Computed values

GeCl3 (R-3c) by r2SCAN+rVV10 → net spin moment 0.0 Bohr magnetons per atom
Ba2RuC18H18Cl6 (P-1) by hybrid DFT (HSE06) → computed band gap E_g 3.3 eV
CaRuO3 (Pnma), (121) surface by DFT (r2SCAN) → surface energy γ 1.4 J/m^2
Sr3NdGe4O12 (Im-3m) by r2SCAN+rVV10 → volume per atom 11 Å³ per atom
Cs9Sc(BO3)4 (C2), (011) surface plane by DFT (r2SCAN) (remark: perhaps lowered by a distortion) → surface energy γ 0.2 J/m^2
HfZrAl6 (I4/mmm), (114) surface by DFT (r2SCAN) → workfunction 4.1 eV
ordered TlSe0.5S0.5 (Fmmm), (331) surface plane by r2SCAN+rVV10 → surface energy γ 0.4 J/m^2
Na2PdTeS (Cm), element: Na by r2SCAN-L → mean shielding of ²³Na 537.9 ppm, spread of ²³Na's shielding between its sites 6 ppm
Nb6AuIn (Pm-3) by DFT (r2SCAN) → volume per atom 18 Å³ per atom
BaIn2Te2 (R-3m), (0001) surface by r2SCAN+rVV10 → surface energy γ 0.3 J/m^2
Cu3Al (I4/mmm), (112) surface plane by DFT (PBEsol) → workfunction 4.9 eV
orthorhombic La2TiO5, temperature: 300 by Boltzmann equation in r2SCAN+rVV10 → isotropically averaged lattice contribution to the thermal conductivity at 300 K (vdW-corrected r2SCAN) 2.82 W m-1 K-1, lattice contribution to the thermal conductivity along the least conducting axis at 300 K, calculated by solving the BTE with the r²SCAN functional 1.99 W m-1 K-1, r2SCAN Boltzmann-transport lattice thermal conductivity anisotropy (highest/lowest direction) at 300 K 2.25, mean phonon Γ/ω at 300 K (r2SCAN BTE) 3.99 %, ratio of coherence conductivity κ_c to total lattice thermal conductivity κ_L at 300 K (BTE with the r2SCAN functional) 19.89 %
NaMg4V3O12 (I-42d), (213) surface plane by DFT (r2SCAN) → surface energy γ 1.2 J/m^2
Ca2N (R-3m) by DFT (r2SCAN) → λ⟨ω²⟩ (r2SCAN, with any SOC correction) 116 meV², Allen–Dynes logarithmic average frequency 28.6 meV
ordered Ge2.5Si3.5As (P3m1), temperature: 300 by Boltzmann equation in the hybrid HSE06+D3 → average lattice thermal conductivity at 300 K from the Boltzmann transport equation (HSE06) 47.37 W m-1 K-1, LTC in the most thermally resistive direction at 300 K from the phonon Boltzmann equation at the HSE06 level 7.61 W m-1 K-1, κ_ph anisotropy ratio (max/min, 300 K, HSE06-BTE) 8.84, phonon ⟨Γ/ω⟩ at 300 K (HSE06, BTE) 0.25 %, fractional contribution of the wave-like channel to κ_ph at T = 300 K (BTE, HSE06 force constants) 0.17 %
HfMo3O8 (P3m1), temperature: 300 by hybrid DFT (HSE06) → κ_L,c (300 K, BTE, HSE06) 11.18 W m-1 K-1